Computed values

r2SCAN ΔSCF on r2SCAN+rVV10 geometries gives a Hf atom (in Cl3H2HfO3Si; bonded to 3 O, and to 2 O of the surface) of the adsorbed product of the step Hf-O-H* + SiCl4 → Hf-O-SiCl3* + HCl (earlier: HfCl4 binds at O-H and loses Cl as HCl, then H2O replaces the grafted group's Cl with OH, releasing HCl (three times)) on α-cristobalite SiO$_2$ (101) with silanol number α$_{OH}$ = 4.9 nm⁻² (single silanols) (at a coverage of 0.61/nm²) (remark: not checked against measurements; the product may have lower forms; less sure for a transition metal in a compound) a core-level Hf 4f7/2 binding-energy shift (relative to Hf bonded to 4 Cl in gaseous HfCl4) of -1.28 eV, an initial-state part of the Hf 4f7/2 shift (relative to Hf bonded to 4 Cl in gaseous HfCl4) of -1.03 eV and a final-state (screening) part of the Hf 4f7/2 shift (relative to Hf bonded to 4 Cl in gaseous HfCl4) of -0.25 eV.
HSE06 ΔSCF on r2SCAN+rVV10 geometries predicts that a Hf atom (in C3H9HfO3; bonded to 3 O, and to 2 O of the surface) of the adsorbed product of the step O-H* + Hf(OMe)4 → O-Hf(OMe)3* + MeOH on hydroxylated monoclinic HfO2(-111), with 2.3 terminal OH and 2.3 bridging OH per nm² (coverage 0.76 per nm²) (remark: not checked against measurements; the product may have lower forms; less sure for a transition metal in a compound) has a core-level Hf 4f7/2 binding-energy shift (relative to Hf bonded to 4 O in gaseous Hf(OMe)4) of -0.23 eV.